Task: estimate the GGA-PBEsol result for a neutral La vacancy in tetragonal La$_2$Pd$_2$Bi in P4/mbm (30-atom cell).
Answer: near-Fermi-level density of states (DOS, window half-width ≈ 0.4 eV) 0.599 states/eV per atom

Q: What does TM give for tetragonal MgYPd$_5$P$_2$ in P4/mmm?
A: The near-Fermi-level density of states (DOS, window half-width ≈ 0.4 eV) is 0.277 states/eV per atom.